Cd on Ga's site in ZnInGaO4 [R3m] was studied in hybrid DFT (HSE06) (remark: the carriers may be the host's own; a charge may not be stable; a further charge may be stable; not checked against measurements), where its highest stable defect charge state equals 1 e.
A substitutional I impurity at the S site (I_S) in ordered GeSe0.75S0.25 [P-1] (an ordered alloy) was studied in hybrid DFT (HSE06) (remark: a further charge may be stable; this method missed its lab check), where its highest stable defect charge state equals 1 e and its lowest stable defect charge state equals 0.00 e.
Within r²SCAN with HSE06 band edges, an interstitial Fe atom (Fe_i) in YAG (Y3Al5O12) [Ia-3d] (remark: a lower state may be missing; the carriers may be the host's own; a charge may not be stable) is found to have a highest stable defect charge state of 4 e.